First-principles data

[ωB97M-V/SMD//B3LYP-D4 with no outer waters] [Pb(C2H4NO2)(OH)(H2O)] in water, distorted seesaw, singlet, ligand bound by 1 amine N and 1 carboxyl O; ligand, in any protonation state: glycinate: intrinsic atomic orbital charge on Pb = 1.20 e, intrinsic atomic orbital charge on the glycinate ligand = -0.61 e, intrinsic atomic orbital charge on the water ligand = 0.08 e, intrinsic atomic orbital charge on the hydroxide ligand = -0.67 e, intrinsic atomic orbital charge on the most positive H = 0.420 e